Task: estimate the HSEsol result for NiSbTe in Pmn2_1.
Answer: computed energy band gap 0.00 eV

Q: What does r2SCAN meta-GGA give for MnC4 in Pnnm (on the lattice of MnB4) (remark: doubtful)?
A: The computed energy band gap is 0.00 eV.

Q: What does DD-r2SCANH give for Ba2CdO3 in Immm?
A: The computed energy band gap is 3.73 eV.

Q: What does HSE03 give for SnPtS4 in P2/m?
A: The computed energy band gap is 0.34 eV.